First-principles data

parallel bilayer of InSe with its upper layer shifted 1/6 of the cell's long diagonal from AbbA AbbA stacking, under a vertical pressure of 4 GPa, sites lettered from the bottom, anions in capitals, AbbA BccB is at 1/3 by r2SCAN+rVV10 (remark: not checked against measurements) -> energy (enthalpy) relative to AbbA BccB stacking 182.52 meV per unit cell, interlayer spacing between the facing atomic planes 2.965 Å, electrostatic potential step (vacuum above minus below) 4.6 mV